Calculated properties

crystal  space group  method  result
DyFeCo3Ga  Cccm  DFT-r2SCAN  density ρ 8.86 g cm⁻³; DOS at the Fermi level 0.716 per eV per atom
GeAsTe2  P4/mmm  r2SCAN+rVV10  modulus of rigidity 26 GPa; Young's modulus E 69 GPa